| Crystal | Symmetry | Case | Method | Remark | Result |
|---|---|---|---|---|---|
| 4H-SiC | P63mc | vacancy of C, on the quasi-cubic site of C, net spin 1 μB at charge +1 and 0 μB at charge 0, in a metastable form at charge 0 | r2SCAN meta-GGA | a lower electronic state was found; from an extrapolated curve; such barriers missed their lab check, and real ones can be far lower | hole capture barrier E$_{b}$ (classical, CCD, initial charge state q = 0) 0.29 eV |
| o-HfO$_{2}$ | Pca2$_{1}$ | Ti$_\text{Hf}$, N↑ − N↓ equivalent to 2 μB at q = +2 and 1 μB at q = +1 | HSE06 hybrid DFT | the same atoms are lower as another defect; such barriers missed their lab check, and real ones can be far lower | hole capture barrier E$_{b}$ (classical, CCD, initial charge state q = +1) 0.13 eV |
| monoclinic ZrO$_{2}$ | - | Co$_\text{Zr}$, N↑ − N↓ equivalent to 5 μB at q = 0 and 4 μB at q = -1 | DD-r2SCAN | the host also self-traps holes; from an extrapolated curve; such barriers missed their lab check, and real ones can be far lower | hole capture barrier E$_{b}$ (classical, CCD, initial charge state q = -1) 0.00 eV; Marcus-theory energy barrier to hole capture, initial charge -1 0.00 eV |
| diamond cubic Si | Fd$\bar{3}$m | Ge$_\text{i}$, N↑ − N↓ equivalent to 0 μB at q = 0 and 1 μB at q = -1 | DD-r2SCAN | from an extrapolated curve; such barriers missed their lab check, and real ones can be far lower | classical electron-capture energy barrier from the crossing of the configuration-coordinate curves, initial charge 0 0.00 eV |
| bixbyite In$_{2}$O$_{3}$ | Ia$\bar{3}$ | Cr$_\text{In}$, 6-fold O-coordinated In site, mean distance 2.18 Å, total magnetic moment 2 μB for q = +1 and 3 μB for q = 0, metastable configuration for q = +1 | HISS | such barriers missed their lab check, and real ones can be far lower | classical electron-capture energy barrier from the crossing of the configuration-coordinate curves, initial charge +1 0.48 eV; Marcus activation energy for electron capture by the defect in charge state +1 0.52 eV |
| β-Si$_{3}$N$_{4}$ | - | Zr$_\text{Si}$, N↑ − N↓ equivalent to 0 μB at q = 0 and 1 μB at q = -1 | HSE06 hybrid DFT | such barriers missed their lab check, and real ones can be far lower | classical electron-capture energy barrier from the crossing of the configuration-coordinate curves, initial charge 0 0.12 eV; Marcus activation energy for electron capture by the defect in charge state 0 0.06 eV |
| indium gallium zinc oxide InGaZnO$_{4}$ | P2/m | nearest-neighbor V$_\text{O}$–V$_\text{In}$ pair, cation-ordered, In site with 6 O neighbours (mean 2.19 Å) and O site with 3 In + 1 Zn neighbours (mean 2.12 Å), moment 1 μB in charge state +2 and 2 μB in charge state +1, metastable configuration at charge +1 | r2SCAN meta-GGA | one charge is never the lowest (negative U); a lower electronic state was found; one charge would lose its carrier to a band; such barriers missed their lab check, and real ones can be far lower | hole capture barrier E$_{b}$ (classical, CCD, initial charge state q = +1) 0.39 eV |
| β-Ga2O3 | C2/m | interstitial N, net spin 1 μB at charge 0 and 0 μB at charge -1, in a metastable form at charge 0 | DD-r2SCAN | the carrier changes its orbital on the way; the host also self-traps holes; from an extrapolated curve; such barriers missed their lab check, and real ones can be far lower | hole capture barrier E$_{b}$ (classical, CCD, initial charge state q = -1) 0.63 eV |
| alpha-quartz SiO$_{2}$ | - | Y$_\text{Si}$, N↑ − N↓ equivalent to 1 μB at q = 0 and 0 μB at q = -1 | HISS | it has rearranged away from the named sites; one vibration describes it poorly; the carrier changes its orbital on the way; from an extrapolated curve; such barriers missed their lab check, and real ones can be far lower | hole capture barrier E$_{b}$ (classical, CCD, initial charge state q = -1) 0.18 eV |
| alpha-Al$_{2}$O$_{3}$ | - | Rh$_\text{i}$, total spin moment of 0 μB in the +3 charge state and 1 μB in the +2 charge state, with a metastable structure in the +2 charge state | HISS | from an extrapolated curve; such barriers missed their lab check, and real ones can be far lower | classical electron-capture energy barrier from the crossing of the configuration-coordinate curves, initial charge +3 1.93 eV |
| wurtzite GaN | P63mc | Si on Ga's site next to a vacancy of N, net spin 1 μB at charge +1 and 0 μB at charge 0 | HISS | the pair isn't bound at some charges; such barriers missed their lab check, and real ones can be far lower | classical electron-capture energy barrier from the crossing of the configuration-coordinate curves, initial charge +1 0.02 eV; Marcus activation energy for electron capture by the defect in charge state +1 0.02 eV; hole capture barrier E$_{b}$ (classical, CCD, initial charge state q = 0) 1.96 eV; Marcus-theory energy barrier to hole capture, initial charge 0 1.45 eV |